DFT results

Q: What does DFT-PBEsol give for Zn₂BaCs₂S₄ [C2/m]?
A: The compression modulus is 21 GPa.